* 3R-MoSe₂, -3% uniaxial strain along [11-20], other dimensions held: r²SCAN+D3(BJ) calculated smallest direct gap 1.712 eV; vs expt.: unstrained MoSe2 (P63/mmc): smallest direct gap = 1.57 eV (300 K, A exciton transition energy, exciton binding not added)
* Ba₂AuO₂Br [No. 166]: HSE06+BSE binding energy of the lowest direct exciton 0.959 eV, energy of the lowest bright exciton 2.637 eV